Crystal	Symmetry	Functional	Remark	Energy of formation [eV/atom]
TiNiSi2	Pmn21	PBEsol	doubtful: it includes the strain energy of another functional's geometry	-0.6
TaNbC2	R-3m	PET-OMAD-S (machine-learned potential)	-	-0.7
MoSeTe	Pmn21	LDA	doubtful: it includes the strain energy of another functional's geometry	-0.4
Zr2Fe	I4/mcm	SevenNet-0 (machine-learned potential)	-	-0.2